CaPd2Al3 in Cmcm was studied in DFT-r2SCAN, where its resistivity times mean free path along worst axis equals 20.1 ×10⁻¹⁶ Ω m².
Within r²SCAN+U, AlCrTiO6 in P42nm is found to have a resistivity times mean free path along worst axis of 712 ×10⁻¹⁶ Ω m² and a spin polarisation of current of 100 %.